transition-state theory on r²SCAN+rVV10 gives the reaction SiCl2(g) + H* → SiHCl2* (insertion in a surface bond) at a surface Si atom on H-terminated Si(001)-(2×1) with one subsurface P atom directly below the reaction site (2.36 nm² simulation cell) (remark: not checked against measurements; a barrierless path may exist; its electronic state is in doubt; other bonds change too) a log10 of the gas-surface reaction rate in s⁻¹ per free site at a reactant gas pressure of 1 Torr and 600 °C of 4.3, a log10 of the gas-surface reaction rate in s⁻¹ per free site at a reactant gas pressure of 1 Torr and 800 °C of 3.9 and a log10 of the gas-surface reaction rate in s⁻¹ per free site at a reactant gas pressure of 1 Torr and 1000 °C of 3.7.

HSE06-D3(BJ)//r²SCAN+rVV10 predicts that the reaction ethanedithiol → C2H5S2* + H* (by S-H scission, opening one of the surface's Si-N bonds; ethanedithiol = 1,2-ethanedithiol) on a-Si<sub>3</sub>N<sub>4</sub> slab terminated by NH<sub>2</sub> (4.3 nm⁻²) and NH (4.3 nm⁻²) (1.16 nm² periodic slab model) (remark: r2SCAN+rVV10 missed its lab check on barriers; a lower path may exist; its edge-sharing tetrahedra may be unusually reactive; one patch of a glass that a learned potential made; the slab has a lower form) has an activation energy from the adsorbed state of 0.60 eV and an E<sub>TS</sub> − E(separated reactants) of -0.33 eV.

r²SCAN+rVV10 predicts that substitutional Gd_Hf defect at the (010) 180° domain wall of Pca2_1 HfO<sub>2</sub> (defect at (0, 0, 0) of the nonpolar prototype cell, charge state -1, one per 53 Å² of a wall that preserves the tetragonal pattern and polar-layer registry and moves with each O staying in its cation tetrahedron) (remark: not checked against measurements; uncorrected for its images' field, which can attract the wall) has a domain-wall step barrier through the defect, easier direction of 0.039 eV, a barrier to the wall stepping through the defect in the less favorable direction of 0.298 eV, a maximum cumulative energy rise as the domain wall passes the defect, easier direction of 0.453 eV and an overall barrier to wall passage through the defect, higher-barrier direction of 0.519 eV.

HSE06 on r²SCAN geometries gives an O atom (bonded to 4 In; 3.03 Å from the defect) at an O vacancy holding one H (charge +1; as H on metal; the missing O was bonded to 3 In; nearest metals In at 1.8 Å, In at 2.2 Å, In at 2.3 Å, In at 3.2 Å and In at 3.6 Å) in In-Ga-Zn oxide (amorphous, 10:1:1 metal atomic ratio) (remark: such values missed their lab check; a learned potential made the glass) an oxygen-17 quadrupolar coupling C_Q of -1.41 MHz.

DLPNO-CCSD(T)/CBS//B3LYP-D4 plus ωB97M-V/SMD solvation predicts that acid hydrolysis of the Si–N bond in the silicon nitride cluster model Si(NH<sub>2</sub>)<sub>2</sub>F-NHSiH<sub>3</sub> by H<sub>3</sub>O⁺ in aqueous solution (1 further explicit water, etchant at 1 mol/L, associative path) (remark: this method missed its lab check; with so few waters the separated reactants lie too high, so the etchant seems too reactive) has a ΔG(INT3, adduct) vs. separated reactants at 25 °C of -119.2 kJ mol⁻¹, a ΔG(isolated reactants → Si–N cleavage TS4) at 25 °C of -100.3 kJ mol⁻¹ and a product-complex free energy at 25 °C, referenced to the free reactants of -131.8 kJ mol⁻¹.

transition-state theory on r²SCAN+rVV10 gives a single Cu adatom on the W_0.75Ag_0.25 top layer of W(110) (remark: not checked against measurements; the added element's arrangement is assumed; the prefactor is assumed, and may be tenfold off) an adatom-surface atom exchange rate per path at 25 °C of 7600 s⁻¹, an adatom-surface atom exchange rate per path at 100 °C of 380000 s⁻¹, an adatom-surface atom exchange rate per path at 250 °C of 3.3e+07 s⁻¹ and an adatom-surface atom exchange rate per path at 400 °C of 3.9e+08 s⁻¹.

ωB97M-V//ωB97X-D3(BJ) gives the gas-phase dissociative electron attachment e⁻ + SnMe(OH)2 → SnMe(OH) + OH⁻ (remark: not checked against measurements) a thermochemical reaction threshold ΔE(0 K) of 0.70 eV.

transition-state theory on RPBE with r²SCAN+rVV10's prefactor gives a single Cu adatom on Ta(110) with Sb in a quarter of its top layer (remark: not checked against measurements; probably depends on the cell's size; the added element's arrangement is assumed) an adatom hop rate per path along the easy diffusion direction at 25 °C of 690 s⁻¹, an adatom hop rate per path along the easy diffusion direction at 100 °C of 55000 s⁻¹, an adatom hop rate per path along the easy diffusion direction at 250 °C of 8.2e+06 s⁻¹ and an adatom hop rate per path along the easy diffusion direction at 400 °C of 1.3e+08 s⁻¹.

transition-state theory on RPBE//r²SCAN+rVV10 gives the reaction AsH3(g) → AsH2* + H* (dissociative adsorption) at two neighbouring rebonded atoms at a step's foot (bare Ge and bare Ge) on otherwise hydrogen-terminated Si(001) 2x1 surface with rebonded SB-type steps (4.73 nm² simulation cell) (remark: r2SCAN+rVV10 missed its lab check on barriers) a log10 k (s⁻¹) for barrier crossing from the adsorbed state, 400 °C of 11.0, a log10 k (s⁻¹) for barrier crossing from the adsorbed state, 600 °C of 11.2 and a log10 k (s⁻¹) for barrier crossing from the adsorbed state, 800 °C of 11.4.

rev-vdW-DF2 on r²SCAN+rVV10 geometries gives the reaction Nb-O + H2O → Nb-OH + H-O of one molecule with one Nb-O bond in a-Nb<sub>2</sub>O<sub>5</sub> (one bond chosen as representative, 2.05 Å long, coordination 7 O at the attacked Nb and 2 Nb at the leaving O, angle at that O 110°) (remark: not checked against measurements; a learned potential made the glass; other bonds change too; the search is unsure in glasses with a metal) a ΔE(free molecule + empty glass → pre-reaction complex) of -0.76 eV.

B3LYP-D4/C-PCM with no outer waters gives aqueous [CeF(OH)(H2O)6]²⁺ (square antiprismatic, singlet) a max. harmonic vib. freq. of 3830 1/cm.

r²SCAN+rVV10//rev-vdW-DF2 gives *CH<sub>2</sub>C(O)CHC(CH<sub>2</sub>)O + *O → *CH<sub>2</sub>C(O)CHC(CH)O + *OH on Ru(0001) (remark: not checked against measurements) a reaction energy E<sub>rxn</sub>, non-interacting separate adsorbates of 1.23 eV.

GGA-PBEsol predicts that antisite disorder in IrAl (Pm-3m) (long-range order parameter 0.91, where 1 is ordered and 0 random) (remark: a cell changed shape, which a film might not allow) has a minimum Al–Al nearest-neighbor distance of 2.49 Å, a d<sub>min</sub>(Al–Ir) of 2.33 Å and a minimum Ir–Ir nearest-neighbor distance of 2.60 Å.

r²SCAN gives F at a vacancy trap on the Pd sublattice of palladium silicide (P-62m) (lowest in energy of the symmetry-distinct Pd sites, F–Si coordination number 1) a net Bader charge of fluorine of -0.89 e and a QTAIM atomic basin volume of F of 11.3 Å3.

one-shot HSE06 on r²SCAN+rVV10 orbitals and geometries predicts that a free-standing (110) slab of tetragonal (P42/nmc) HfO<sub>2</sub> with 8 cation layers (planes indexed in a 3.6 Å × 3.6 Å × 5.2 Å cell, no surface passivation, after in-plane cell relaxation, using pre-relaxation areas) (remark: not checked against measurements; the k-mesh can miss a band edge) has a VBM depth below the mean vacuum level of the two faces of 8.48 eV, an electron affinity referenced to the mean vacuum level of the two surfaces of 3.04 eV and a theoretical band-gap energy (counting any surface states) of 5.45 eV.

harmonic transition-state theory on rev-vdW-DF2 predicts that the reaction BH2N(C(CH3)(NCH(CH3)2))(CH(CH3)2)* → iPr-amd* + BH2* on Co(0001) (iPr-amd: N,N'-diisopropylacetamidinate) (remark: this method missed its lab check on barriers) has a decadic logarithm of the forward rate coefficient in s⁻¹ at 200 °C of 3.2, a decadic logarithm of the forward rate coefficient in s⁻¹ at 300 °C of 5.0, a decadic logarithm of the forward rate coefficient in s⁻¹ at 400 °C of 6.3, a log10 k<sub>b</sub> (s⁻¹ per site, unit coverages) at 300 °C of 9.8 and a log10 of the reactive sticking coefficient at 300 °C of 0.0.